SiO₂ film on Si₃N₄, Si atom (bonded to 3 O at 1.61 to 1.65 Å and 1 Si at 2.43 Å; 1.3 Å from the defect's centre; 5.3 Å into the amorphous SiO2 from the other interface) at an O vacancy (charge 0; 5.2 Å into the amorphous SiO2 from the interface) in a stack by HSE06 ΔSCF (remark: atoms' shifts narrowly missed their lab check; one small model of the interface; the frozen core made Si's shifts 12% too large in test molecules) -> Si 2p chemical shift relative to the same atom in the absence of the defect -0.57 eV
gaseous ZnEt2(SMe2), name: (dimethyl sulfide)diethylzinc by G0W0@ωB97X-D3(BJ)//ωB97X-D3(BJ) (remark: not checked against measurements) -> negative of the energy of occupied level 8 relative to vacuum, counted from the highest, degenerate levels grouped 12.3 eV, negative of the energy of occupied level 9 relative to vacuum, counted from the highest, degenerate levels grouped 13.3 eV, negative of the energy of occupied level 10 relative to vacuum, counted from the highest, degenerate levels grouped 13.9 eV, negative of the energy of occupied level 11 relative to vacuum, counted from the highest, degenerate levels grouped 14.1 eV, negative of the energy of occupied level 12 relative to vacuum, counted from the highest, degenerate levels grouped 14.4 eV, negative of the energy of occupied level 13 relative to vacuum, counted from the highest, degenerate levels grouped 14.8 eV
cubic BN (F4̄3m), pair made of a vacant boron site and carbon replacing boron (Va_{B}–C_{B}), charge 0, Cs symmetry, atom: the defect's C, with 4 N as neighbours by r2SCAN -> largest principal self-force constant with all other atoms frozen 45.9 eV/Å², on-site IFC (intermediate axis, other atoms fixed) 37.4 eV/Å², on-site IFC (softest axis, other atoms fixed) 31.6 eV/Å²
low-density amorphous InGaZnO₄ (4.75 g/cm³), In atom (bonded to 5 O; to 6 O without the defect; 2.41 Å from the defect) at an O vacancy with one H 4.3 Å away (charge +1; as H on metal; the missing O was bonded to 2 In and 1 Ga; the metals nearest to the vacant site are Ga at 1.9 Å, In at 2.4 Å, In at 2.9 Å, Zn at 3.3 Å and Zn at 4.0 Å) by LAK on r²SCAN geometries (remark: such values missed their lab check, which had only other elements; a learned potential made the glass) -> ¹¹⁵In NMR quadrupolar coupling parameter C_Q 207 MHz
out-diffusion of O at the ε-TaN(101̄1) surface terminated by N, 1.2 O atoms/nm², from its most stable site 2.15 to 4.3 Å deep to that up to 2.15 Å deep by rev-vdW-DF2 (remark: not checked against measurements; the saddle leads to a state with a displaced host atom; not the effective barrier, as the route passes a lower minimum that would trap the atom) -> energy of the saddle point relative to the starting site, without zero-point energy 1.60 eV
isolated Sb adatom on the clean, Ti-terminated TiN(111) surface by r²SCAN+rVV10 (remark: this method missed its lab check on barriers; the program warned about an electronic state; the slab's magnetism may be an artefact) -> Ed (hopping, easiest direction) 0.140 eV
amorphous In-Ga-Zn oxide (In:Ga:Zn = 2:1:2), O atom (bonded to 2 In and 1 Zn; 3.06 Å from the defect) at an O vacancy (charge +2; the missing O was bonded to 2 In, 1 Ga and 1 Zn; nearest metals Ga at 1.6 Å, Zn at 1.9 Å, In at 2.5 Å, In at 2.7 Å and In at 3.3 Å) by r2SCAN (remark: such values missed their lab check; a learned potential made the glass; includes a lasting rearrangement of the glass) -> ¹⁷O quadrupole coupling constant (C_Q) 5.19 MHz, EFG asymmetry parameter η 0.74
cubic Y₂O₃, pair made of a native oxygen interstitial and germanium replacing yttrium (Oᵢ–Ge_{Y}), charge 0, spin 1/2, on the Y site with 6 O at a mean 2.28 Å, about C1 symmetry, nucleus: Ge with 4 O at 1.75 to 1.81 Å, part of the defect, 3.83 Å from the atom with the most spin by r²SCAN on HSE06 geometries (remark: this charge is never the stable one) -> e²qQ/h of ⁷³Ge 28.9 MHz, Voronoi atomic spin population ρ 0.011 electrons
RhAl(110)/Pca2_1-Hf₀.₅Zr₀.₅O₂(001)/RhAl(110) heterostructure under short-circuit boundary conditions, 8 cation planes thick, ordered alloy, CsCl-type RhAl strained to fit the film, abrupt single-domain model, polarization counted from cubic fluorite by TASK on r²SCAN+rVV10 geometries (remark: the same calculation in r2SCAN+rVV10 missed its lab check; includes any change in the interface's bonding) -> change in the interfacial barrier EC − EF on ferroelectric switching (P away from minus toward the electrode) -0.72 eV
clean silicon (111) surface with its 2×2 adatom–rest-atom reconstruction, C atom (bonded to 2 C and O) of intact adsorbed acetylacetone (enol), coverage 0.65 per nm² by r²SCAN on r²SCAN+rVV10 geometries (remark: the real surface's full reconstruction is left out; at best metastable, as a reacted form is lower) -> ground-state partial charge on C from Bader analysis 0.36 e
cubic BAs (F4̄3m), silicon at an interstitial site (Siᵢ), in the lowest form on its migration path by r2SCAN (remark: a rival form or path lies close; not checked against measurements) -> P_min (q = 0), lowest principal value of the elastic dipole tensor Pij (P > 0 for expansion) 14.6 eV, intermediate eigenvalue of the elastic dipole tensor in charge state 0 (positive for lattice expansion) 20.1 eV, maximum eigenvalue of the elastic dipole tensor Pij for q = 0 (positive = expansive) 38.8 eV
amorphous Ga-Zn oxide (Ga:Zn = 1:1), O atom (bonded to 2 Ga and 1 Zn at 1.88 to 2.00 Å), defect-free, quenched sample 7 by HSE06 on r²SCAN geometries (remark: such values missed their lab check; a learned potential made the glass) -> ¹⁷O quadrupole coupling constant (C_Q) 4.21 MHz